First-principles data

1. GdAG garnet: r²SCAN+U ΔSCF, scaled to measurement predicted lowest Ce³⁺ 4f → 5d excitation energy 2.50 eV
2. Sr3As2S6 [C2/c, no. 15]: r2SCAN CB to CB+1 separation ΔE at the CBM k-point 0.23 eV, minimum energy spacing between the highest and second-highest valence bands near the band edge 0.35 eV, lowest hole effective mass in any crystal direction 0.40 m_e, mh* along the heaviest direction 2.74 m_e, magnitude of the exchange splitting of the valence band edge 0.00 eV, energy separation to the next band at the valence band maximum 0.47 eV
3. NaCo2Si4 [R-3m, no. 166]: r2SCAN ρ 3.73 g/cm^3, energy relative to competing phases 53 meV per atom, E_coh 4.46 eV/atom, electronic density of states at the Fermi level N(EF) 0.20 per eV per atom
4. β-PtAl, neutral Al vacancy, Al-rich growth conditions: r2SCAN formation enthalpy 1.37 eV
5. V5HTe4 [I4/m, no. 87]: PBEsol V/N 17.8 Å^3/atom
6. Tb(SH)3 [P6_3/m, no. 176], (10-10) surface plane: r2SCAN surface energy 0.10 J/m^2
7. WRe3Fe4P4 [Pmc21]: r2SCAN computed energy gap 0.00 eV
8. LaCoGa [Pnma, no. 62]: r2SCAN incompressibility 59 GPa
9. SrCu9Al4 [R3c, no. 161], (01-12) surface plane: r2SCAN surface energy 1.40 J/m^2
10. CrVSbO8 [C222_1, no. 20]: r²SCAN+rVV10 ρ 3.35 g/cm^3, energy relative to competing phases 85 meV per atom, E_coh 4.94 eV/atom
11. Ba3CrNb32O56 [Pm, no. 6]: r2SCAN E_f -2.72 eV/atom
12. Mn6Ni5CuAl4 [R3m]: r2SCAN maximum local magnetic moment 3.70 Bohr magnetons, magnetization 0.65 T, magnitude of the spin polarization at the Fermi level 30 %, magnetic energy difference ΔE = E_other − EFM (lowest-energy other order) -99 meV per magnetic atom
13. KCrO2 [R-3m]: r²SCAN+U magnetic moment 0.00 Bohr magnetons per atom
14. ReCoP [Pnma, no. 62]: r2SCAN E_f -0.30 eV/atom
15. Sr10Ce2Cu3O6N6 [Immm, no. 71]: r2SCAN (remark: the magnetic order is undecided) maximum local magnetic moment 0.30 Bohr magnetons, magnetization 0.02 T, magnitude of the spin polarization at the Fermi level 72 %, magnetic energy difference ΔE = E_other − EFM (lowest-energy other order) 0.0 meV per magnetic atom
16. Ru3Ge [P63/mmc]: r2SCAN maximum local magnetic moment 0.66 Bohr magnetons, magnetization 0.44 T, magnitude of the spin polarization at the Fermi level 30 %, magnetic energy difference ΔE = E_other − EFM (lowest-energy other order) 27 meV per magnetic atom
17. Pt2BP7F24 [R3m, no. 160]: HSE06 with spin-orbit coupling Eg (HSE06+SOC) 4.08 eV, valence-band-edge spin splitting calculated with HSE06 0.000 meV, HSE06 k-linear spin-splitting coefficient at the VBM 0.06 eV Å, Rashba contribution to the spin texture at the valence band edge (HSE06) 29 %, HSE06 share of the spin texture along one axis near the VBM 94 %, HSE06 overall share of valence-band-edge spins along a single axis 82 %
18. MgSc3Rh4Te4 [P-43m, no. 215]: r²SCAN+rVV10 E_f -1.05 eV/atom
19. Ac2SnO [Cmcm, no. 63]: r2SCAN E_f -2.01 eV/atom
20. CoNi3Pt2 [C2/m]: r2SCAN shear modulus μ 78 GPa, Young modulus 209 GPa
21. LiGdSiO4 [P4_122, no. 91]: r2SCAN (remark: the magnetic order is undecided) maximum local magnetic moment 6.82 Bohr magnetons, magnetization 0.00 T, magnetic energy difference ΔE = E_other − EFM (lowest-energy other order) -1 meV per magnetic atom
22. NiHf3O8 [P1, no. 1]: r2SCAN E_f -2.96 eV/atom
23. Ag2InTe3 [Imm2]: r2SCAN E_f -0.23 eV/atom
24. AgTaMoS4 [Pmma]: r²SCAN+rVV10 V/N 19.7 Å^3/atom
25. TiGe2O6 [Pbcn, no. 60]: DD-r²SCANH with spin-orbit coupling computed energy gap 4.82 eV
26. (NO)2(S2O7) [C2/c, no. 15]: r²SCAN+rVV10 magnetic moment 0.00 Bohr magnetons per atom
27. GeSi4C5 [P6_3mc, no. 186]: DD-RSH-CAM with spin-orbit coupling computed energy by which the lowest direct gap exceeds the band gap with the DD-RSH-CAM functional 1.92 eV
28. Li8TlPb2BiO12 [P2, no. 3]: r2SCAN ρ 6.95 g/cm^3, E_coh 3.92 eV/atom
29. In2Ga8As9P [P1, no. 1]: r²SCAN+rVV10 E_f -0.41 eV/atom
30. Mn4Pd [I4/m, no. 87]: r2SCAN maximum local magnetic moment 3.92 Bohr magnetons, magnetization 0.00 T, magnitude of the spin polarization at the Fermi level 0.00 %, magnetic energy difference ΔE = E_other − EFM (lowest-energy other order) -263 meV per magnetic atom
31. LiNi2AlO6 [C2/m, no. 12], (001) surface plane, ISPIN = 1: r²SCAN+U+rVV10 IP 6.37 eV
32. CoGa4 [R-3m, no. 166], (11-26) surface plane, ISPIN = 1: r2SCAN work function 4.44 eV